With DFT-HSE06, we obtain for a neutral vacancy on the Nb sublattice in NbPd4Pt in Cmmm, No. 65 (36-atom cell, from the pure elements) (remark: doubtful: it includes the strain energy of another functional's geometry) a formation energy of 3.01 eV.

With TPSS, we obtain for neutral H at an interstitial site in AlGaN3Sc in Cmc2_1, No. 36 (24-atom cell, from the pure elements) (remark: doubtful: it includes the strain energy of another functional's geometry) a formation energy of 1.88 eV.

Calculations on neutral Cu on the Ni site in Cu13Ni2 in P-1, No. 2 (30-atom cell, Cu-rich) with DFT (LDA) (remark: doubtful: it includes the strain energy of another functional's geometry) yield a formation energy of 0.07 eV.

With DFT-HSE06, we obtain for neutral Ag on the Y site in AgCuScY in P4mm, No. 99 (32-atom cell, from the pure elements) (remark: doubtful: it includes the strain energy of another functional's geometry) a formation energy of 0.65 eV.